First-principles data

When monoclinic Fe3NiB4 (space group Pm, No. 6) is calculated with PBE, the formation enthalpy is -0.34 eV atom⁻¹.